DFT results

- monoclinic Sr<sub>3</sub>Zn<sub>2</sub>Ge<sub>4</sub> (space group #12): DFT (r2SCAN) imaginary part of the interband dielectric function at 3 eV 15, imaginary part of the interband dielectric function at 5 eV 7.0
- tetragonal GdMnSi (space group #129): DFT (r2SCAN) B<sub>0</sub> 80 GPa
- rhombohedral Mg<sub>2</sub>IrH<sub>7</sub> (space group #166): r2SCAN + SOC VB spin splitting 0.00 meV, valence-band spin-splitting coefficient α 0.00 eV Å, magnitude of the conduction-band spin splitting 0.00 meV, conduction-band spin-splitting coefficient α 0.00 eV Å
- rhombohedral SrZrAs<sub>2</sub> (space group #166): r2SCAN+rVV10 B<sub>0</sub> 75 GPa
- monoclinic Au<sub>5</sub>Sb (space group #12): DFT (r2SCAN) 5d-projected local density of states at the Fermi level per eV per gold atom 0.11, 5s-projected local density of states at the Fermi level per eV per antimony atom 0.069, 5p-projected local density of states at the Fermi level per eV per antimony atom 0.65
- orthorhombic NbRhAs (space group #62): DFT (r2SCAN) electron occupation of the 4d subshell per niobium atom 4.3, band center ε_4d − E<sub>F</sub> of occupied Nb states -2.91 eV, electron occupation of the 4d subshell per rhodium atom 8.3, band center ε_4d − E<sub>F</sub> of occupied Rh states -3.45 eV, electron occupation of the 4s subshell per arsenic atom 1.4, band center ε_4s − E<sub>F</sub> of occupied As states -13.08 eV
- ScNbAl2 (space group P4/mmm): DFT (r2SCAN) formation enthalpy -0.3 eV per atom
- hexagonal LaCeH<sub>2</sub>I<sub>4</sub> (space group #187): r2SCAN+rVV10 electron occupation of the 1s subshell per hydrogen atom 1.2, H 1s-band center vs. VBM (occupied states) -3.21 eV, electron occupation of the 5p subshell per iodine atom 5.2, I 5p-band center vs. VBM (occupied states) -2.91 eV
- V2FeRu3 (space group P4/mmm): DFT (r2SCAN) electron occupation of the 3d subshell per vanadium atom 3.8, band center ε_3d − E<sub>F</sub> of occupied V states -2.87 eV, electron occupation of the 3d subshell per iron atom 6.4, band center ε_3d − E<sub>F</sub> of occupied Fe states -3.86 eV, electron occupation of the 4d subshell per ruthenium atom 7.3, band center ε_4d − E<sub>F</sub> of occupied Ru states -3.34 eV
- hexagonal zirconium disulfide (ZrS<sub>2</sub>) (space group #194): r2SCAN+rVV10 mean Bader effective charge Q<sub>B</sub> of Zr 2.19 e, mean Bader effective charge Q<sub>B</sub> of S -1.10 e
- CoInTaSe3 (space group P21/m): DFT (r2SCAN) 3d-projected local density of states at the Fermi level per eV per cobalt atom 0.36, 5s-projected local density of states at the Fermi level per eV per indium atom 0.022, 5p-projected local density of states at the Fermi level per eV per indium atom 0.058, 5d-projected local density of states at the Fermi level per eV per tantalum atom 0.42, 4p-projected local density of states at the Fermi level per eV per selenium atom 0.061
- tetragonal Sc<sub>2</sub>FeRh<sub>5</sub>B<sub>2</sub> (space group #127): DFT (r2SCAN) mean Bader atomic volume of scandium 9.7 Å^3, mean Bader atomic volume of iron 11.1 Å^3, mean Bader atomic volume of rhodium 17.1 Å^3, mean Bader atomic volume of boron 7.5 Å^3